| Compound | Case | Functional | Remark | Stable charge with the Fermi level at the VBM of Ge [e] | Stable charge with the Fermi level at the CBM of Ge [e] |
|---|---|---|---|---|---|
| a Ge vacancy near the interface of pseudomorphic Ge on Si(001) | 0.7 Å into the Ge from interface 1, at a site bonded to 2 Ge + 2 Si | r²SCAN | one site in one model; shallow levels aren't counted | -1 | -2 |